Computed values

Calculations on silicon replacing arsenic (Si_{As}) in clinosafflorite (cobalt diarsenide) (site 4e at 0.16 0.13 0.83, in the growth that favours it most) with r²SCAN with HSE06 band edges yield a formation energy with Fermi level in mid gap of 1.09 eV.

Calculations on interstitial cadmium (Cd_{i}) in tricadmium silicate (Cd3SiO5) (P4/nmm, no. 129) with r²SCAN with HSE06 band edges (remark: further charges may be stable) yield a transition level above valence band (+2/+1) of 2.45 eV, a transition level below conduction band (+2/+1) of 0.07 eV, a transition level above valence band (+1/0) of 2.50 eV and a transition level below conduction band (+1/0) of 0.02 eV.